Computed values

compound, symmetry, system, theory, surface energy γ [J m-2]
(100) η2-AlCu surface, C2/m, thickness t = 13.9 Å, SevenNet-0 (machine-learned potential), 1.1